[r²SCAN+rVV10//rev-vdW-DF2] reaction Ni(EtCp)2* + O* → Ni(EtCp)* + cyclo[C(CH2CH3)(O)CHCHCHCH]* on Ni(111) (remark: this method puts whole depositions too far uphill): ΔE of reaction with adsorbates at infinite separation = -0.80 eV